Calculated properties

formula & system & functional & remark & result \\
\hline
TiCl$_4$ adsorption on Ge(100)-2×1 with a single Cl on each atom of every dimer & not dissociated, surface concentration 0.78E14 cm-2 & HSE06-D3//r2SCAN+rVV10 & not checked against measurements & E$_{ad}$ (negative values indicate attraction to the surface) -0.40 eV \\
AlEt3 adsorbed on bare Si(100), with buckled dimers (p(2×2)) & not dissociated, surface concentration 0.85E14 cm-2 & HSE06-D3//r2SCAN+rVV10 & the same calculation in r2SCAN+rVV10 missed its lab check; counts from the monomer, though the vapour can be largely dimers; at best metastable, as a reacted form is lower in r2SCAN+rVV10 & E$_{ad}$ (negative values indicate attraction to the surface) -1.58 eV \\
Si2Cl6 adsorbed on bare monoclinic HfO2(-111) & coverage 0.76 per nm², intact & ωB97M-V//r2SCAN+rVV10 & not checked against measurements; at best metastable, as a reacted form is lower in r2SCAN+rVV10 & E$_{ad}$ (negative values indicate attraction to the surface) -2.73 eV \\
HCl on GaAs(100)-(2×2) whose top layer is As dimers, each capped by one H & not dissociated, surface concentration 0.78E14 cm-2 & r2SCAN+rVV10 & not checked against measurements & E$_{ad}$ (negative values indicate attraction to the surface) -0.33 eV \\
EtSH adsorbed on α-cristobalite SiO2(101) with 4.9 single silanols per nm² & not dissociated, surface concentration 0.61E14 cm-2 & RPA@PBEsol//r2SCAN+rVV10 & the same calculation in CCSD(T)-corrected RPA+rSE missed its lab check & E$_{ad}$ (negative values indicate attraction to the surface) -0.47 eV \\
Ni(Me-amd)2 adsorbed on Al/Ni-terminated NiAl(110) precovered with 21.9 Ni per nm² & 1.64 nm² cell, Me-amd: N,N'-dimethylacetamidinate & r2SCAN+rVV10//rev-vdW-DF2 & the same calculation in rev-vdW-DF2 missed its lab check on clean surfaces; the surface itself rearranges; may include the slab's own magnetism; the program warned about an electronic state & adsorption energy, with more negative values meaning stronger binding -4.18 eV \\
HF on 1 ML fcc-site H preadsorbed on Ru(0001) & not dissociated, surface concentration 0.99E14 cm-2 & r2SCAN+rVV10 & not checked against measurements & E$_{ad}$ (negative values indicate attraction to the surface) -0.17 eV \\
HfCl4 adsorbed on hydroxylated α-Al2O3(0001), with 15.3 bridging OH per nm² & coverage 0.73 per nm², intact & r2SCAN+rVV10 in VASP & not checked against measurements & E$_{ad}$ (negative values indicate attraction to the surface) -2.70 eV \\
CF2 adsorbed on bare Cu2O(111) & coverage 0.81 per nm², intact & rev-vdW-DF2//r2SCAN+rVV10 & not checked against measurements; at best metastable, as a reacted form is lower in r2SCAN+rVV10 & E$_{ad}$ (negative values indicate attraction to the surface) -1.84 eV \\
HCOOH adsorbed on bare NiSi(010), in the setting Pnma, whose b is the shortest axis & coverage 0.89 per nm², intact & r2SCAN+rVV10 & not checked against measurements; the thin slab distorts; the surface is metastable, as it has a lower form & E$_{ad}$ (negative values indicate attraction to the surface) -1.95 eV \\
atomic I adsorbed on Si-terminated CoSi2(111) precovered with 7.2 I per nm² & 1.12 nm² cell & r2SCAN+rVV10//rev-vdW-DF2 & the same calculation in rev-vdW-DF2 missed its lab check on clean surfaces & adsorption energy, with more negative values meaning stronger binding -1.89 eV; adsorption energy difference from the bare surface (positive if weaker) 0.75 eV \\
SiH3(NMe2) adsorbed on bare monoclinic ZrO2(-111) & not dissociated, surface concentration 0.75E14 cm-2 & HSE06-D3//r2SCAN+rVV10 & not checked against measurements & E$_{ad}$ (negative values indicate attraction to the surface) -1.89 eV \\
SiH4 adsorbed on Si-terminated tetragonal MoSi2(112) precovered with 4.0 N(CH3)2 per nm² & 1.24 nm² of surface per periodic cell & optB88-vdW//rev-vdW-DF2 & the same calculation in rev-vdW-DF2 missed its lab check on clean surfaces & adsorption energy, with more negative values meaning stronger binding -0.32 eV; adsorption energy difference from the bare surface (positive if weaker) -0.05 eV \\
Sc(Me-amd)3 adsorbed on Al/Sc-terminated Al3Sc(111) & Me-amd: N,N'-dimethylacetamidinate & r2SCAN+rVV10//rev-vdW-DF2 & the same calculation in rev-vdW-DF2 missed its lab check & adsorption energy, with more negative values meaning stronger binding -2.74 eV; reaction energy to form it from solid scandium and gaseous CH$_4$, NH$_3$ and H$_2$ 8.84 eV \\
propene adsorbed on bare Cu(111) & coverage 1.14 per nm², intact & r2SCAN+rVV10 in VASP & this method missed its lab check & E$_{ad}$ (negative values indicate attraction to the surface) -0.65 eV \\
TiCl$_4$/InAs(110), clean surface & not dissociated, surface concentration 0.64E14 cm-2 & rev-vdW-DF2//r2SCAN+rVV10 & the same calculation in r2SCAN+rVV10 missed its lab check & E$_{ad}$ (negative values indicate attraction to the surface) -0.78 eV \\